## otherwise hydrogen-saturated 2×1 silicon (001) surface, band of the twist of GeH2 bonded to two Si (mixed with the wag of GeH2 bonded to two Si; one mode per cell) at the reacting site before the step Cl* + H* → HCl(g) (with one atom from each of two neighbouring top atoms that aren't dimerised (GeH-Cl and GeH-H); each site atom also has an outer H), 2.4 nm² cell
rev-vdW-DF2 results
harmonic wavenumber: 553 cm-1

## (101)-oriented alpha-cristobalite SiO2 with 4.9 Q3 Si-OH surface sites per nm², loss peak (mostly the O-H stretch of weakly hydrogen-bonded OH bonded to Si) in the infrared difference spectrum (after less before, reacting groups only, field normal to the surface, 20 cm-1 line width) of the step Mo(CO)6 → Mo(CO)5* + CO, 1.6 nm² cell
r²SCAN+rVV10 results
remark: such values missed their lab check in r2SCAN+rVV10; the product may have lower forms
harmonic wavenumber: 3693 cm-1

## β-Si3N4(0001) (NH2: 6.0 nm⁻², NH: 6.0 nm⁻²), band of the symmetric N-H stretch of weakly hydrogen-bonded NH2 bonded to Si (3 modes per cell) at the reacting site before the step N-H* + Hf(OMe)4 → N-Hf(OMe)3* + MeOH, 1.5 nm² cell
DFT (PBEsol) results
remark: such values missed their lab check in r2SCAN+rVV10
harmonic wavenumber (intensity-weighted mean): 3367 cm-1

## hydroxylated bixbyite In2O3(111), with 3.4 bridging OH per nm², band of the skeletal bend at Si bonded to three C and O (mixed with the skeletal bend at In bonded to six O; antisymmetric In-O stretch of O bonded to two In and Si; the higher in wavenumber of 2 such; one mode per cell) at the reacting site after the step O-H* + SiMe3(NMe2) → O-SiMe3* + HNMe2, 1.8 nm² cell
rev-vdW-DF2 results
remark: such values missed their lab check in r2SCAN+rVV10; the product may have lower forms; less sure, as it couples to atoms that were held
harmonic wavenumber: 363 cm-1